First-principles data

| compound | space group | case | theory | remark | result | observed |
|---|---|---|---|---|---|---|
| rhombohedral MoO2F2 (molybdenum difluoride dioxide) | R32 | - | G0W0 with spin-orbit coupling | - | calculated electronic band gap 6.0 eV | - |
| cubic LaY3BiTe3 | Pm-3m | - | r2SCAN, for the best-conducting or the mean polarisation | above a zero of ε1 at 1.59 eV that is too damped to count | energy of the first plasmon for the polarisation of highest conductivity or averaged over polarisations 15.31 eV | - |
| Cu2BeSiSe4 | I-42m | - | hybrid DFT (HSE06) | - | calculated smallest direct gap 1.75 eV | - |
| rhombohedral Cr5O12 | R-3 | - | r2SCAN+U | - | shear modulus of elasticity 28 GPa; Young's modulus E 63 GPa | - |
| orthorhombic Al4O2(BO4)(BO3) | Cmc21 | temperature: 300 | Boltzmann equation in r2SCAN | - | lattice thermal conductivity (κxx + κyy + κzz)/3 at 300 K in r2SCAN 12.8 W/m·K; smallest eigenvalue of the κL tensor at 300 K (r2SCAN-BTE) 9.46 W/m·K; κL,max/κL,min at 300 K (r2SCAN, BTE) 1.97; mean phonon Γ/ω at 300 K (r2SCAN BTE) 0.92 %; off-diagonal share of the lattice thermal conductivity at 300 K from r2SCAN Boltzmann transport 4.99 % | - |
| orthorhombic Y2ZrS5 | Pnma | - | r2SCAN+rVV10 | - | E_form -2.2 eV per atom | - |
| cubic Li8NiPd3Si4 | P-43m | - | DFT (r2SCAN) | - | mean atomic volume 12 A^3/atom | - |
| rhombohedral InS (indium monosulfide) | R3m | start: r²SCAN | G0W0 from r2SCAN | - | minimum direct gap from r²SCAN-based G₀W₀ 1.99 eV; G₀W₀/r²SCAN gap difference Eg(direct) − Eg(fundamental) 0.00 eV | InS (β, orthorhombic): smallest direct gap 2.58 eV |
| orthorhombic CdZnTeI2 | Imm2 | - | hybrid DFT (HSE06) | - | calculated smallest direct gap 2.59 eV | - |
| ScMg7N2 | P-3m1 | spin-orbit: if heavy | DFT (r2SCAN) | - | line resistivity at 8 nm linewidth and 300 K (square cross-section, r2SCAN with any spin-orbit coupling correction) 18.4 μΩ·cm; phonon-limited resistivity–density product at 300 K 29.3 μΩ cm g/cm³ | - |
| tetragonal Ba2SiSb4 | I-42d | temperature: 300, bands: hse06, carriers: holes, doping: 19 | strained cells' stresses (r2SCAN) | - | P-wave modulus (AMSET input) 56 GPa | - |
| rhombohedral Sr3LaTiNb3O12 | R-3m | (32-51) surface | DFT (r2SCAN) | - | surface energy σ 1.4 J/m² | - |
| trigonal CuBe3AlO5 | P3m1 | - | r2SCAN+U | - | bulk modulus K 207 GPa | - |
| rhombohedral Ca7Si2Bi2 | R-3m | - | hybrid DFT (HSE06) | - | calculated smallest direct gap 1.36 eV | - |
| trigonal TlBi2Te3 | P-3m1 | - | r2SCAN+rVV10 | - | E_form -0.2 eV per atom | - |
| hexagonal TiSe (titanium monoselenide) | P63mc | - | hybrid DFT (HSE06) | - | largest site-resolved magnetic moment 1.51 μB; saturation magnetisation μ_0M_s 0.00 T; min(E_non-FM) − EFM -36 meV per magnetic atom | - |
| orthorhombic Zn2InPN4 | Pmn21 | - | hybrid DFT (HSE06) | - | calculated electronic band gap 2.8 eV | - |
| hexagonal YNb3O6 | P6322 | - | DFT (r2SCAN) | - | bulk modulus K 176 GPa | - |
| La2Mn3Cu9P7 | P-6 | - | DFT (r2SCAN) | the magnetic order is undecided | net magnetic moment μ 0.2 μ_B/atom | - |
| Cu2HfSe3 | C2/m | - | hybrid DFT (HSE06) | - | net magnetic moment μ 0.0 μ_B/atom | - |
| PrNi5P2 | Immm | (100) surface, no spin | DFT (r2SCAN) | - | work function φ 4.0 eV | - |
| monoclinic Cs2CdSnSe4 | C2/c | - | r2SCAN+rVV10 | - | mean atomic volume 35 A^3/atom | - |
| trigonal Sb4Te5 | P-3m1 | (0001) surface | r2SCAN+rVV10 | - | surface energy σ 0.2 J/m² | - |
| trigonal Sc3AsSeS | P3m1 | - | r2SCAN+rVV10, for the best-conducting or the mean polarisation | above a zero of ε1 at 1.76 eV that is too damped to count | energy of the first plasmon for the polarisation of highest conductivity or averaged over polarisations 18.47 eV | - |